Calculated properties

a-Ga-Zn-O (cation ratio Ga:Zn = 1:5), Zn atom (bonded to 5 O; 3.72 Å from the defect) at an O vacancy (charge 0; the missing O was bonded to 1 Ga and 3 Zn; nearest metals Zn at 1.5 Å, Zn at 1.6 Å, Zn at 1.6 Å, Ga at 2.6 Å and Zn at 3.2 Å); LAK on r2SCAN geometries (remark: such values missed their lab check; a learned potential made the glass); ⁶⁷Zn NQCC (C_Q): -9.2 MHz
Ru(acac)3 adsorbed on Ru(0001) precovered with 13.2 Al per nm², 1.59 nm² cell, acac: acetylacetonate; r2SCAN+rVV10//rev-vdW-DF2 (remark: the same calculation in rev-vdW-DF2 missed its lab check on clean surfaces; the surface itself rearranges; the search may have missed a lower arrangement of the layer); adsorption energy ΔE$_{ads}$ (exothermic negative): -2.92 eV; E$_{ads}$ − E$_{ads}$(clean surface), positive if weaker: 0.88 eV